Simulation summary

Q: What does r2SCAN+D3(BJ) give for aluminum monoselenide (C2/m)?
A: The ω_max(Γ) of the simulation cell is 471.5 cm⁻¹.

Q: What does DFT (PBEsol) give for CsLiCl2 (P4/nmm)?
A: The ω_max(Γ) of the simulation cell is 385.1 cm⁻¹.

Q: What does DFT (PBE) give for In4 Mg1 S8 Zn1 (F-43m)?
A: The ω_max(Γ) of the simulation cell is 343.0 cm⁻¹, the ΔH_mix relative to MgIn2S4 (Fd-3m) and ZnIn2S4 (Fd-3m) is 1.441 meV per atom, the shear modulus (VRH average) is 25.68 GPa, the Hill Young's modulus EH is 68.18 GPa, the Voigt-Reuss-Hill Poisson ratio ν_VRH is 0.327 and the speed of sound (longitudinal, polycrystalline) is 4.866 km/s.

Task: estimate the SevenNet-l3i5 (machine-learned potential) result for HfGeSi2O8 (I-4m2).
Answer: ω_max(Γ) of the simulation cell 1045 cm⁻¹

Q: What does PET-MAD-S 1.6 (machine-learned potential) give for Mo1 O8 Sr3 Ti1 (R3m)?
A: The ω_max(Γ) of the simulation cell is 932.0 cm⁻¹.

Q: What does PET-OMAD-S (machine-learned potential) give for WTeMo2O12 (Cm)?
A: The ω_max(Γ) of the simulation cell is 1001 cm⁻¹.

Task: estimate the DFT (PBEsol) result for Cl3 F1 H2 In2 (Fmmm).
Answer: ω_max(Γ) of the simulation cell 1563 cm⁻¹

Task: estimate the DFT (PBE) result for Al1 As4 Ga2 In2 Sb1 (Cm).
Answer: ω_max(Γ) of the simulation cell 332.9 cm⁻¹ and ΔH_mix relative to In2Ga3As4Sb (Cm) and In2Al3As4Sb (Cm) 0.767 meV per atom

Q: What does DFT (PBEsol) give for Au3 Na1 (Fm-3m)?
A: The ω_max(Γ) of the simulation cell is 230.8 cm⁻¹.

Q: What does MACE-MPA-0 (machine-learned potential) give for Ba4Zr2HfTiO12 (I4mm)?
A: The ω_max(Γ) of the simulation cell is 754.4 cm⁻¹ and the ΔH_mix relative to Ba2ZrTiO6 (P4mm) and Ba2ZrHfO6 (P4mm) is 10.55 meV per atom.

Q: What does DFT (PBEsol) give for N-phase sodium niobium oxide?
A: The ω_max(Γ) of the simulation cell is 904.3 cm⁻¹.

Task: estimate the PET-OMat-S+D3(BJ) (machine-learned potential) result for Hg2 Se1 Te1 (P-4m2).
Answer: ω_max(Γ) of the simulation cell 157.5 cm⁻¹ and ΔH_mix relative to HgSe (F-43m) and HgTe (F-43m) 6.137 meV per atom

Q: What does DFT (PBE) give for Hf1 S1 Se1 Si2 Zr1 (P4mm)?
A: The ω_max(Γ) of the simulation cell is 409.3 cm⁻¹.

Task: estimate the MACE-MPA-0 (machine-learned potential) result for Sc2O2Se (I4/mmm).
Answer: ω_max(Γ) of the simulation cell 620.1 cm⁻¹

Task: estimate the DFT (PBEsol) result for Na3 O1 S2 (P3).
Answer: ω_max(Γ) of the simulation cell 706.9 cm⁻¹ and ΔH_mix relative to NaO (P-62m) and NaS (P-62m) -41.17 meV per atom

Q: What does DFT-LDA give for Al1 Ga1 O6 Sc2 (R3)?
A: The ω_max(Γ) of the simulation cell is 682.3 cm⁻¹.

Task: estimate the MACE-MPA-0 (machine-learned potential) result for Ga4 Rb1 Se4 Te4 Tl3 (C222).
Answer: ω_max(Γ) of the simulation cell 235.5 cm⁻¹ and ΔH_mix relative to TlGaSeTe (Fmmm) and RbGaSeTe (Fmmm) 1.692 meV per atom

Q: What does PET-OMat-S (machine-learned potential) give for zinc-blende tin carbide (F-43m)?
A: The ω_max(Γ) of the simulation cell is 619.4 cm⁻¹.

Q: What does GFN1-xTB (tight binding) give for zinc-blende GeC (F-43m)?
A: The ω_max(Γ) of the simulation cell is 665.0 cm⁻¹ and the ΔE_mix vs. Fd-3m Ge and Fd-3m C is 1050 meV per atom.

Q: What does r2SCAN meta-GGA give for In2Al2AsSb3 (Pm)?
A: The ω_max(Γ) of the simulation cell is 312.0 cm⁻¹.

Q: What does DFT (PBE) give for Ag1 H4 Na1 Pd1 (I-4m2)?
A: The ω_max(Γ) of the simulation cell is 1793 cm⁻¹.

Q: What does MACE-MPA-0 (machine-learned potential) give for YScAl2N4 (Cmmm)?
A: The ω_max(Γ) of the simulation cell is 716.1 cm⁻¹.

Task: estimate the PET-OMat-S (machine-learned potential) result for Pd1 Sn4 (Ccce).
Answer: ω_max(Γ) of the simulation cell 154.1 cm⁻¹

Task: estimate the PBE+U result for CuAg3O2 (R-3m).
Answer: ω_max(Γ) of the simulation cell 596.6 cm⁻¹ and ΔH_mix relative to Cu2O (Pn-3m) and Ag2O (Pn-3m) -9.673 meV per atom

Q: What does SevenNet-0+D3(BJ) (machine-learned potential) give for O12 Sn1 Sr4 Zr3 (P4/m)?
A: The ω_max(Γ) of the simulation cell is 791.2 cm⁻¹.

Q: What does DFT (PBEsol) give for SnGe3O8 (P2)?
A: The ω_max(Γ) of the simulation cell is 767.5 cm⁻¹ and the ΔH_mix relative to SnO2 (Pbcn) and GeO2 (Pbcn) is 23.50 meV per atom.

Task: estimate the revPBE result for HZO (I4_1/a).
Answer: ω_max(Γ) of the simulation cell 682.8 cm⁻¹ and ΔH_mix relative to ZrO2 (P42/nmc) and HfO2 (P42/nmc) -0.148 meV per atom

Task: estimate the r2SCAN meta-GGA result for CsCl-type cesium bromide.
Answer: ω_max(Γ) of the simulation cell 81.27 cm⁻¹

Task: estimate the DFT (PBE) result for Ge1 O8 Si3 (P3).
Answer: ω_max(Γ) of the simulation cell 1194 cm⁻¹

Task: estimate the Stillinger-Weber (force field) result for S1 Se1 Zn2 (P-4m2).
Answer: ω_max(Γ) of the simulation cell 440.7 cm⁻¹ and ΔH_mix relative to ZnS (F-43m) and ZnSe (F-43m) 10.14 meV per atom

Q: What does MACE-MPA-0+D3(BJ) (machine-learned potential) give for Nb1 O14 Sc6 Ta1 (C2)?
A: The ω_max(Γ) of the simulation cell is 915.0 cm⁻¹.

Q: What does SevenNet-l3i5 (machine-learned potential) give for Al1 In2 N5 Y2 (Imm2)?
A: The ω_max(Γ) of the simulation cell is 623.1 cm⁻¹.